Computed values

When monoclinic CdZn₃SSe₂Te in Pm is calculated with DFT-HSE06 (remark: doubtful: it includes the strain energy of another functional's geometry), the mixing enthalpy with respect to Amm2 Cd₄SSe₂Te and Amm2 Zn₄SSe₂Te is 17.15 meV/atom.